First-principles data

Task: estimate the scalar-relativistic r²SCAN result for an isolated neutral P–I atom pair (lowest-energy spin-unrestricted solution found).
Answer: ⟨S**2⟩ at r = 0.25 Å 0.10, ⟨S**2⟩ at r = 0.3 Å 2.00, ⟨S**2⟩ at r = 0.35 Å 2.00, ⟨S**2⟩ at r = 0.4 Å 0.01, ⟨S**2⟩ at r = 0.45 Å 2.01 and ⟨S**2⟩ at r = 0.5 Å 6.01

Q: What does LC-ωPBE-D3(BJ)/SMD//B3LYP-D4 give for the aqueous cleavage of the Al-O bond of Al(OH)2(H2O)-OSi(OH)3 (a cluster model of a silicate of Al) by HF2⁻ with NH4⁺ (reactants plus 3 explicit H2O, preformed etchant complex conc. 1 M, incoming group attaches to the metal first) (remark: this method missed its lab check; in ωB97M-V/SMD it lies below a neighboring minimum, so is no barrier from that side; includes the metal's uptake of water; the metal may hold too few waters; forms with a further bridge, which can be much lower, were left out)?
A: The ΔG‡ of TS4 (Al–O bond scission) measured from the separated reactants at 25 °C is -38.4 kJ mol⁻¹.

Task: estimate the HSE06+rVV10 on r²SCAN+rVV10 geometries result for Au single atom on free-standing 1H-phase MoS2 monolayer with one Nb dopant occupying one Mo site (landing site, 81 atoms in the sheet supercell).
Answer: energy of the highest occupied state referenced to the atom-side vacuum level -5.92 eV and lowest unoccupied level relative to vacuum on the atom side -4.68 eV

Q: What does DD-RSH-CAM give for Mg_Ta in tantalum(V) nitride (Cmcm) (8f Wyckoff site, 6 N neighbours, mean distance 2.09 Å)?
A: The (+/0) donor level above the valence band is 1.18 eV and the (+/0) donor level below the conduction band is 1.12 eV.